barium indium telluride Ba₂InTe₄ (P2₁/m, monoclinic), (100) surface plane, 7.8 Å film | SCAN+rVV10 (remark: doubtful) | work function 4.5 eV